Calculated properties

vanadium germanide (V5Ge) (space group Cmmm), (100) surface, 4.1 Å film
functional: r2SCAN meta-GGA
mean nearest-neighbour distance: 2.439 Å
vertical distance between the film's topmost and bottommost nuclei: 2.317 Å
smallest interatomic separation: 2.380 Å

Pb7Se4Te3 (space group Immm), neutral Te interstitial (Te_i), 28-atom cell
functional: DFT (PBEsol)
remark: doubtful: the cell, or its vacuum, may be too small for this result
calculated gap between the highest occupied and lowest unoccupied levels: 0.000 eV

Na2MnZrSe4 (space group P2/m), neutral Zr-on-Mn antisite, 32-atom cell
functional: PBEsol+DMFT
remark: not the ground state
long-time d-shell moment in the paramagnet (maximum over sites): 4.796 μ_B
max. d-shell μ_inst: 4.818 μ_B

Cu-Al compound Cu5Al (space group P3m1)
functional: WC
electronic density of states near the Fermi level (within about 0.4 eV): 0.308 states/eV per atom

Ta4Se3S5 (space group Cm)
functional: rev-vdW-DF2
remark: doubtful: it includes the strain energy of another functional's geometry
enthalpy of mixing ΔH_mix from the R-3m end members TaS2 and TaSe2: 0.310 meV/atom

scandium cobalt aluminum germanide (Sc2CoAl4Ge2) (space group I4/mmm), In atom occupying a Ge lattice site (In_Ge), 1 in 8
functional: vdW-DF3-opt1
remark: doubtful: it includes the strain energy of another functional's geometry
substitution energy E_sub: 1.0 eV

Co-In compound CoIn2 (space group Fddd), (010) surface, 4.7 Å film
functional: r2SCAN meta-GGA
remark: doubtful
surface energy γ: 0.8 J m⁻²

TiCrAlC (space group P-6m2), (11-20) surface, 5.8 Å film
functional: DFT-LDA
remark: doubtful: it includes the strain energy of another functional's geometry
surface energy γ: 2.8 J m⁻²